DFT results

Ni_4 on α-cristobalite SiO2(101) with 4.9 F/nm², most stable configuration found, no reaction with the surface by DFT (PBEsol) (remark: the same calculation in r2SCAN+rVV10 missed its lab check; rests on an intact structure that is metastable against reacting with the surface) => fragmentation energy into adsorbed clusters of 2 and 2 atoms 3.82 eV
Ru_4/ML-WSe2 (ML = monolayer), most stable configuration found, no reaction with the surface by HSE06+D3(BJ)//r2SCAN+rVV10 (remark: the same calculation in r2SCAN+rVV10 missed its lab check; rests on an intact structure that is metastable against reacting with the surface) => fragmentation energy into adsorbed clusters of 2 and 2 atoms 2.37 eV